Computed values

Q: What does HSE06+SOC give for electron transport in PbO2 (lead oxide) (Pnma)?
A: The Seebeck coefficient α for a doping density of 1e+18/cm³ at 600 K is -296 μV/K, the Seebeck coefficient α for a doping density of 1e+19/cm³ at 600 K is -147 μV/K and the Seebeck coefficient α for a doping density of 1e+20/cm³ at 600 K is -44 μV/K.

Q: What does HSE06 give for holes in ErSeI (Pmmn)?
A: The Seebeck coefficient α for a doping density of 1e+18/cm³ at 600 K is 658 μV/K, the Seebeck coefficient α for a doping density of 1e+19/cm³ at 600 K is 461 μV/K, the Seebeck coefficient α for a doping density of 1e+20/cm³ at 600 K is 270 μV/K and the Seebeck coefficient α for a doping density of 1e+21/cm³ at 600 K is 110 μV/K.

Task: estimate the HSE06+SOC result for electron transport in Hf3Pt4Bi2Sb2 (hafnium platinum bismuth antimonide) (I-42m).
Answer: Seebeck coefficient α for a doping density of 1e+18/cm³ at 600 K -441 μV/K, Seebeck coefficient α for a doping density of 1e+19/cm³ at 600 K -249 μV/K and Seebeck coefficient α for a doping density of 1e+20/cm³ at 600 K -92 μV/K

Task: estimate the r²SCAN+SOC result for electron transport in SnAg2SiS4 (Pmn2_1).
Answer: Seebeck coefficient α for a doping density of 1e+18/cm³ at 600 K -637 μV/K, Seebeck coefficient α for a doping density of 1e+19/cm³ at 600 K -439 μV/K, Seebeck coefficient α for a doping density of 1e+20/cm³ at 600 K -246 μV/K and Seebeck coefficient α for a doping density of 1e+21/cm³ at 600 K -91 μV/K